First-principles data

compound; case; theory; remark; effect of solute on work of separation, per solute atom, Rice-Wang (positive = cohesion-enhancing, negative = embrittling), Ta-side fracture surface carrying the solute [eV]; change in work of separation per unit area (solute on the Ta fracture surface) [J m⁻²]
Mo solute at the Cu(111)∥bcc-Ta(110) CSL interface; Γ = 1/0.78 atoms/nm², 14:10 interface supercell, twisted by 10.2°, Ta lattice strained 3.1% and -2.7%; r2SCAN; "this method missed its lab check; an idealized interface, with no sites tried inside the Ta; the conductor would break within itself first"; 0.55; 0.11